formula & space group & method & result \\
\hline
Ti$_{2}$Pt$_{2}$GaSb & I$\bar{4}$2d & r²SCAN & magnitude of e²qQ/h at the Ga site 3.16 MHz; frequency of the uppermost Ga NQR line 1.58 MHz; Sb-site V$_{zz}$ 1.30 ×10²¹ V/m²; asymmetry parameter of the electric field gradient at Sb 0.00; magnitude of e²qQ/h at the Sb site 17.1 MHz; frequency of the uppermost Sb NQR line 5.12 MHz \\
YFeCuGe2 & I-4m2 & r²SCAN & magnitude of e²qQ/h at the Cu site 3.64 MHz; frequency of the uppermost Cu NQR line 1.87 MHz; Ge-site V$_{zz}$ 7.61 ×10²¹ V/m²; asymmetry parameter of the electric field gradient at Ge 0.71; magnitude of e²qQ/h at the Ge site 36.1 MHz; frequency of the uppermost Ge NQR line 5.76 MHz \\
Rb$_{3}$Ta$_{3}$O$_{6}$(BO$_{3}$)$_{2}$ & P$\bar{6}$2m & r²SCAN & magnitude of e²qQ/h at the Ta site 870 MHz; frequency of the uppermost Ta NQR line 186 MHz; B-site V$_{zz}$ 2.36 ×10²¹ V/m²; asymmetry parameter of the electric field gradient at B 0.00; magnitude of e²qQ/h at the B site 2.32 MHz; frequency of the uppermost B NQR line 1.16 MHz \\
BaMn(PO$_{4}$)$_{2}$ & C2/m & r2SCAN+U & magnitude of e²qQ/h at the Mn site 19.0 MHz; frequency of the uppermost Mn NQR line 5.64 MHz; P-site V$_{zz}$ -2.38 ×10²¹ V/m²; asymmetry parameter of the electric field gradient at P 0.14 \\